DFT results

1. trigonal ordered Cd0.5Zn0.5Te0.875Se0.125 (P3m1): Stillinger-Weber (force field) lowest zone-centre optic mode frequency (negative when imaginary) 56.98 cm⁻¹